When the band of the skeletal bend at W bonded to five F and three Ru (mixed with the Ru-F stretch of F bonded to Ru and W; the higher in wavenumber of 2 such; one mode per cell) at the reacting site after the step WF6 → WF5* + F* on bare Ru(0001) surface (1.0 nm² per periodic cell) is calculated with rev-vdW-DF2 (remark: such values missed their lab check in r2SCAN+rVV10; the product may have lower forms), the wave number (harmonic) is 345 cm⁻¹. We ran rev-vdW-DF2 on the band of the O-H stretch of weakly hydrogen-bonded OH bonded to Si (4 modes per cell) at the reacting site before the step O-MoOCl3* + NH3 → O-MoOCl2(NH2)* + HCl (earlier: MoOCl4 binds at O-H and loses Cl as HCl) on α-cristobalite SiO2(101) slab bearing 4.9 single silanols (≡Si-OH) per square nanometer of surface (1.6 nm² per periodic cell) (remark: such values missed their lab check in r2SCAN+rVV10) and found that its harmonic freq. (intensity-weighted avg.) is 3615 cm⁻¹. When the band of the Si-H stretch of SiH bonded to three Si (2 modes per cell) beside the reacting site before the step SiH2Cl2(g) → SiH2Cl* + Cl* (at two bonded surface atoms (bare Si and bare Si)) on otherwise H-covered Si(110) (1.3 nm² cell) is calculated with GGA-PBEsol, the harmonic freq. (intensity-weighted avg.) is 2082 cm⁻¹.